- gaseous Si(OH)(OSiH3)2(OC(O)(CH3)): ωB97X-D3(BJ) dipole moment 2.15 D
- gaseous [Nb(OEt)5]2: PBE0-D3(BJ) dipole moment 0.72 D, HOMO energy -7.14 eV, theoretical HOMO-LUMO gap 6.18 eV, zero-point energy 1855.9 kJ/mol, standard entropy at 298 K 1108 J/(mol K), harmonic wavenumber of the strongest infrared band 1169 cm-1
- gaseous Hf(MeCp)Me3: PBE0-D3(BJ) dipole moment 1.63 D, HOMO energy -6.93 eV, theoretical HOMO-LUMO gap 6.39 eV, zero-point energy 561.5 kJ/mol, standard entropy at 298 K 512 J/(mol K), harmonic wavenumber of the strongest infrared band 498 cm-1
- an isolated pair of neutral K and Co atoms, lowest electronic state found, positive if the Co end is positive: scalar-relativistic r2SCAN dipole moment (1.8 Å apart) -5.59 D, dipole moment (2 Å apart) -6.04 D, dipole moment (2.2 Å apart) -6.33 D, dipole moment (2.4 Å apart) -6.63 D
- gaseous MoH(cyclo[CH2CHCHCHCHCHCH])(OSiH3)(CO)2: ωB97X-D3(BJ) dipole moment 5.07 D
- an isolated pair of neutral N and O atoms, lowest electronic state found, positive if the O end is positive: scalar-relativistic r2SCAN dipole moment (0.05 Å apart) -0.08 D, dipole moment (0.07 Å apart) -0.17 D, dipole moment (0.1 Å apart) -0.32 D, dipole moment (0.125 Å apart) -0.42 D, dipole moment (0.15 Å apart) -0.18 D, dipole moment (0.2 Å apart) -0.32 D
- gaseous GeMe2(vinyl), name: dimethyl(vinyl)germanium: ωB97M-V without VV10//ωB97X-D3(BJ) dipole moment 0.52 D
- gaseous Mo(MeCp)(CO)2, name: dicarbonyl(methylcyclopentadienyl)molybdenum: ωB97M-V without VV10//ωB97X-D3(BJ) dipole moment 3.91 D
- gaseous SeH(vinyl), name: hydrido(vinyl)selenium: ωB97M-V without VV10//ωB97X-D3(BJ) dipole moment 0.70 D
- gaseous Sc(SH), name: (sulfanyl)scandium: ωB97M-V without VV10//ωB97X-D3(BJ) (remark: a ground state's spin is unsure; spin-contaminated) dipole moment 3.30 D
- gaseous [ZnMe(OH)]2: PBE0-D3(BJ) dipole moment 0.08 D, HOMO energy -7.24 eV, theoretical HOMO-LUMO gap 6.52 eV, zero-point energy 258.6 kJ/mol, standard entropy at 298 K 455 J/(mol K), harmonic wavenumber of the strongest infrared band 804 cm-1
- gaseous Co(CH3N(CH2)CH2CH2N(CH3)CH3)Cl2: ωB97X-D3(BJ) (remark: spin-contaminated) dipole moment 9.77 D
- gaseous Mo(CO)2(PF3), name: dicarbonyl(trifluorophosphine)molybdenum: ωB97M-V without VV10//ωB97X-D3(BJ) dipole moment 6.26 D
- gaseous AsI2: PBE0-D3(BJ) dipole moment 0.77 D, HOMO energy -6.39 eV, theoretical HOMO-LUMO gap 2.87 eV, zero-point energy 3.4 kJ/mol, standard entropy at 298 K 337 J/(mol K), harmonic wavenumber of the strongest infrared band 247 cm-1
- gaseous Me2SO, name: dimethyl sulfoxide: ωB97M-V without VV10//ωB97X-D3(BJ) dipole moment 4.08 D
- an isolated pair of neutral He and Br atoms, lowest electronic state found, positive if the Br end is positive: scalar-relativistic r2SCAN dipole moment (0.3 Å apart) 2.71 D, dipole moment (0.35 Å apart) 3.02 D, dipole moment (0.4 Å apart) 3.46 D, dipole moment (0.45 Å apart) 3.75 D, dipole moment (0.5 Å apart) 3.75 D, dipole moment (0.6 Å apart) 3.39 D